DFT results

Q: What does DFT (PBEsol) give for Cs2YAsSe [P-6m2] (remark: doubtful)?
A: The elastic constant C11 is 37.64 GPa, the elastic constant C12 is 38.22 GPa, the elastic constant C13 is 2.67 GPa, the elastic constant C33 is 10.13 GPa and the elastic constant C44 is 1.24 GPa.

Task: estimate the DFT (PBEsol) result for Cs3ScCl6 [Fm-3m, no. 225] (lattice parameters set to Rb3ScCl6 values) (remark: doubtful).
Answer: hole mass (harmonic mean over directions) 3.187 m_e

Q: What does GFN1-xTB (tight binding) give for willemite-II Si3N4 [I-43d, no. 220] (+1.5% uniaxial strain parallel to [111]) (remark: doubtful)?
A: The hole mass (harmonic mean over directions) is 2.392 m_e.

Task: estimate the DFT-LDA result for Mn3Co3Ga2 [P-4m2, no. 115].
Answer: net magnetic moment 1.20 μB/atom

Q: What does DFT (PBEsol) give for VMoSe3S [P3m1, no. 156] (lattice parameters set to WMoSe3S values)?
A: The density of states at the Fermi level is 0.218 states/eV per atom, the spin polarisation near the Fermi level is -23.71 % and the largest spin moment on one atom is 1.044 μB.

Task: estimate the DFT (PBE) result for Sn2HgSe3 [P-3m1, no. 164].
Answer: density of states within about 0.4 eV of the Fermi level 0.500 states/eV per atom

Q: What does PET-OMat-S (machine-learned potential) give for rammelsbergite (NiAs2) (under uniaxial strain of +3.6% in the [010] direction, other dimensions fixed)?
A: The lowest optical phonon at the zone centre (negative if imaginary) is 113.9 cm⁻¹.

Task: estimate the DFT (PBE) result for Ga5P2As2Sb [R3m, no. 160] (-3% isotropic strain within the (0001) plane).
Answer: volume 22.7 Å³/atom